DFT results

formula	case	method	result
H/Si(110) at a coverage of one H on every top-layer Si atom	etch step (*Si)(*SiH)2SiH + HF(g) + H2O(g) → (*Si)(*SiH)2SiF + H2(g) + H2O(g) (HF replacing H, with H2O as the proton's relay), 1.25 nm² cell	r²SCAN+rVV10	Si-F distance at the transition state (a bond that the reaction forms) 1.79 Å; O-H distance at the transition state (a bond that the reaction forms) 1.00 Å; H-H distance at the transition state (a bond that the reaction forms) 1.09 Å; fluorine–hydrogen separation in the transition state for the bond that breaks 1.62 Å; oxygen–hydrogen separation in the transition state for the bond that breaks 1.16 Å; silicon–hydrogen separation in the transition state for the bond that breaks 1.63 Å
α-cristobalite SiO$_2$(101) with 4.9 Q3 silanols per nm²	etch step (*O)3Si(OH) + HF(g) → (*O)3SiF + H2O(g) (HF replacing OH, with a neighbouring group of the surface as the proton's relay), 1.63 nm² cell	r²SCAN+rVV10	interatomic Si-F distance in the activated complex (bond made by the reaction) 1.78 Å; O-H distance at the transition state (a bond that the reaction forms, shorter of two) 1.00 Å; O-H distance at the transition state (a bond that the reaction forms, longer of two) 1.69 Å; fluorine-hydrogen distance in the transition-state geometry, for the bond that breaks 1.72 Å; oxygen-hydrogen distance in the transition-state geometry, for the bond that breaks 1.04 Å; silicon-oxygen distance in the transition-state geometry, for the bond that breaks 1.72 Å